Ta6CrMn5 [Cmmm] by r2SCAN → distance between the nearest tantalum and manganese atoms 2.63 Å, distance between the nearest tantalum and chromium atoms 2.64 Å
Ba4O3F [Pm-3m] by r2SCAN → distance between the nearest barium and fluorine atoms 2.76 Å, distance between the nearest barium and oxygen atoms 2.76 Å
IrPtSn4 [P4/mmm] by r2SCAN → distance between the nearest iridium and tin atoms 2.76 Å, distance between the nearest platinum and tin atoms 2.79 Å
LaPd2ZnAl [I-4m2] by r2SCAN → distance between the nearest palladium and aluminum atoms 2.55 Å, distance between the nearest palladium and zinc atoms 2.55 Å, distance between the nearest lanthanum and palladium atoms 3.24 Å
TeSe2 [P1] by r2SCAN+rVV10 → first-neighbor distance r(Se–Se) 2.41 Å, distance between the nearest tellurium and selenium atoms 2.59 Å
Pd4Pt [I4/m] by r2SCAN → first-neighbor distance r(Pd–Pd) 2.76 Å, distance between the nearest palladium and platinum atoms 2.77 Å
Tl3Zn2F7 [I4/mmm] by r2SCAN → distance between the nearest zinc and fluorine atoms 1.99 Å, distance between the nearest thallium and fluorine atoms 2.91 Å
Ac3Cu2CmO8 [P4mm] by r2SCAN → distance between the nearest copper and oxygen atoms 2.02 Å, closest curium–oxygen separation 2.34 Å, distance between the nearest actinium and oxygen atoms 2.44 Å
SrRhPb [C2/m] by r2SCAN → distance between the nearest rhodium and lead atoms 2.69 Å, distance between the nearest strontium and rhodium atoms 2.91 Å
TlMgMnBr5 [C2/c] by r2SCAN+U+rVV10 → distance between the nearest manganese and bromine atoms 2.50 Å, distance between the nearest magnesium and bromine atoms 2.58 Å, distance between the nearest thallium and bromine atoms 3.25 Å
Y4RuIn2 [C2/m] by r2SCAN → distance between the nearest yttrium and ruthenium atoms 2.70 Å, first-neighbor distance r(In–In) 3.02 Å
ordered Zr0.5Ti0.5Si [Pmc21] by r2SCAN → first-neighbor distance r(Si–Si) 2.42 Å, distance between the nearest zirconium and silicon atoms 2.65 Å, distance between the nearest titanium and silicon atoms 2.66 Å
ScMn6GaSn5 [P-6m2] by r2SCAN → distance between the nearest manganese and gallium atoms 2.66 Å, distance between the nearest manganese and tin atoms 2.69 Å, distance between the nearest scandium and tin atoms 2.95 Å
ZrNbN [P4/nmm] by r2SCAN → distance between the nearest niobium and nitrogen atoms 2.16 Å, distance between the nearest zirconium and nitrogen atoms 2.22 Å
PdCu2Ga3 [Pmc21] by r2SCAN → distance between the nearest copper and gallium atoms 2.46 Å, distance between the nearest palladium and gallium atoms 2.59 Å
potassium yttrium sulfate [P-3] by r2SCAN → distance between the nearest sulfur and oxygen atoms 1.44 Å, distance between the nearest yttrium and oxygen atoms 2.24 Å, distance between the nearest potassium and oxygen atoms 3.07 Å
Cs2VBr4F2 [C2/m] by r2SCAN+U+rVV10 → distance between the nearest vanadium and fluorine atoms 1.78 Å, distance between the nearest vanadium and bromine atoms 2.52 Å, distance between the nearest cesium and fluorine atoms 3.15 Å
Ra2PuSnO6 [Fm-3m] by r2SCAN → distance between the nearest tin and oxygen atoms 2.08 Å, distance between the nearest plutonium and oxygen atoms 2.22 Å, distance between the nearest radium and oxygen atoms 3.04 Å
SrCePt2As2 [P-3m1] by r2SCAN → distance between the nearest platinum and arsenic atoms 2.49 Å, distance between the nearest cerium and platinum atoms 3.15 Å, distance between the nearest strontium and arsenic atoms 3.29 Å
Sc2Mn12P7 [P-6] by r2SCAN → distance between the nearest manganese and phosphorus atoms 2.29 Å, distance between the nearest scandium and phosphorus atoms 2.76 Å
La2Rh4Bi3 [Cmce] by r2SCAN → distance between the nearest rhodium and bismuth atoms 2.75 Å, distance between the nearest lanthanum and rhodium atoms 2.90 Å
LiAc3Ru2O9 [P-3m1] by r2SCAN → distance between the nearest ruthenium and oxygen atoms 1.94 Å, distance between the nearest lithium and oxygen atoms 2.03 Å, distance between the nearest actinium and oxygen atoms 2.72 Å
CuSc2NpO8 [C2/m] by r2SCAN+U (remark: Its Cu is formally divalent, but has no moment here. Opposed spins weren't tried, and may lie lower and have a far wider gap, so this state and its values may be false) → distance between the nearest copper and oxygen atoms 1.83 Å, distance between the nearest neptunium and oxygen atoms 1.85 Å, distance between the nearest scandium and oxygen atoms 2.05 Å
RhPSe [Pbca] by r2SCAN → distance between the nearest rhodium and phosphorus atoms 2.31 Å, distance between the nearest phosphorus and selenium atoms 2.32 Å
YNiGa3 [Pnma] by r2SCAN → distance between the nearest nickel and gallium atoms 2.35 Å, distance between the nearest yttrium and gallium atoms 2.95 Å
CaMgNp2O8 [Cmmm] by r2SCAN+U → distance between the nearest neptunium and oxygen atoms 1.92 Å, distance between the nearest magnesium and oxygen atoms 2.14 Å, distance between the nearest calcium and oxygen atoms 2.25 Å
BiInTaO6 [P42nm] by r2SCAN → distance between the nearest tantalum and oxygen atoms 1.94 Å, distance between the nearest indium and oxygen atoms 2.13 Å, distance between the nearest bismuth and oxygen atoms 2.20 Å
ErPtSi [Pnma] by r2SCAN → distance between the nearest platinum and silicon atoms 2.48 Å, distance between the nearest erbium and silicon atoms 2.94 Å
YGe [Pnma] by r2SCAN → first-neighbor distance r(Ge–Ge) 2.65 Å, distance between the nearest yttrium and germanium atoms 2.97 Å
Fe2Pt5Al [Pbam] by r2SCAN → distance between the nearest platinum and aluminum atoms 2.55 Å, distance between the nearest iron and platinum atoms 2.64 Å
LaCo2Ru [R-3m] by r2SCAN → distance between the nearest cobalt and ruthenium atoms 2.43 Å, distance between the nearest lanthanum and cobalt atoms 2.82 Å
Ag3Cr2O8 [Cmce] by r2SCAN → distance between the nearest chromium and oxygen atoms 1.64 Å, distance between the nearest silver and oxygen atoms 2.17 Å